Calculated properties

## bixbyite In2O3, N-Ga pair (N_{O}–Ga_{In}), charge +3, spin 1, on the In site with 6 O at a mean 2.19 Å, about C1 symmetry, nucleus: In with 6 O at 2.09 to 2.48 Å, 3.36 Å from the atom with the most spin
r2SCAN on HSE06 geometries results
remark: the ground state is unsure; the isotropic part lacks core polarization
isotropic ¹¹⁵In hyperfine coupling a: 5.58 MHz
axial ¹¹⁵In hyperfine coupling b (A∥ = a + 2b): 2.83 MHz